Formula, Symmetry, Functional, Remark, Result
Cd₂FeTi₂, "I4/mmm, no. 139", r2SCAN meta-GGA, the magnetic order is undecided, highest magnetic moment on any atom 2.09 Bohr magnetons; volume magnetization μ_0M 0.00 T; abs(P(E_F)) 0.00 %; magnetic energy difference ΔE = E_other − E_FM (lowest-energy other order) -1 meV per magnetic atom
Ru₄Tl₄O₁₃, "R3̄m, no. 166", r2SCAN meta-GGA, -, highest magnetic moment on any atom 1.13 Bohr magnetons; volume magnetization μ_0M 0.00 T; abs(P(E_F)) 0.00 %
LiV7O16, Pm, r²SCAN+U, the magnetic order is undecided, highest magnetic moment on any atom 1.05 Bohr magnetons; volume magnetization μ_0M 0.17 T; abs(P(E_F)) 100 %; magnetic energy difference ΔE = E_other − E_FM (lowest-energy other order) 1 meV per magnetic atom
Cu₆CsO₈, "P4₂/nmc, no. 137", r2SCAN meta-GGA, -, highest magnetic moment on any atom 0.43 Bohr magnetons; volume magnetization μ_0M 0.00 T; magnetic energy difference ΔE = E_other − E_FM (lowest-energy other order) -23 meV per magnetic atom
Ca2TiVO6, P21/c, HSE06 hybrid DFT, the magnetic order is undecided, highest magnetic moment on any atom 0.77 Bohr magnetons; volume magnetization μ_0M 0.11 T; magnetic energy difference ΔE = E_other − E_FM (lowest-energy other order) 0.0 meV per magnetic atom
Ir₂CoW, "Cmcm, no. 63", r2SCAN meta-GGA, -, highest magnetic moment on any atom 1.57 Bohr magnetons; volume magnetization μ_0M 0.00 T; abs(P(E_F)) 0.00 %; magnetic energy difference ΔE = E_other − E_FM (lowest-energy other order) -48 meV per magnetic atom
InCo₂Sm, "Pmma, no. 51", r2SCAN meta-GGA, 4f moments left out; the magnetic order is undecided, highest magnetic moment on any atom 1.93 Bohr magnetons; volume magnetization μ_0M 0.00 T; abs(P(E_F)) 0.00 %; magnetic energy difference ΔE = E_other − E_FM (lowest-energy other order) -3 meV per magnetic atom
Ir₄ThNa₂Si₄, "I4/mmm, no. 139", r2SCAN meta-GGA, the magnetic order is undecided, highest magnetic moment on any atom 0.15 Bohr magnetons; volume magnetization μ_0M 0.06 T; abs(P(E_F)) 0.00 %; magnetic energy difference ΔE = E_other − E_FM (lowest-energy other order) 3 meV per magnetic atom
Fe₄Sb₂O₉, "P321, no. 150", r²SCAN+U, -, highest magnetic moment on any atom 3.96 Bohr magnetons; volume magnetization μ_0M 0.00 T; magnetic energy difference ΔE = E_other − E_FM (lowest-energy other order) -121 meV per magnetic atom
AlMnB₄, "Pbam, no. 55", r2SCAN meta-GGA, -, highest magnetic moment on any atom 1.93 Bohr magnetons; volume magnetization μ_0M 0.00 T; abs(P(E_F)) 0.00 %; magnetic energy difference ΔE = E_other − E_FM (lowest-energy other order) -20 meV per magnetic atom
IrBa₂NaO₆, "Fm3̄m, no. 225", r2SCAN meta-GGA, -, highest magnetic moment on any atom 0.72 Bohr magnetons; volume magnetization μ_0M 0.00 T; abs(P(E_F)) 0.00 %; magnetic energy difference ΔE = E_other − E_FM (lowest-energy other order) -15 meV per magnetic atom
Co₁₀Ge₃Si₇, "Pmc2₁, no. 26", r2SCAN meta-GGA, -, highest magnetic moment on any atom 0.97 Bohr magnetons; volume magnetization μ_0M 0.00 T; abs(P(E_F)) 0.00 %; magnetic energy difference ΔE = E_other − E_FM (lowest-energy other order) -35 meV per magnetic atom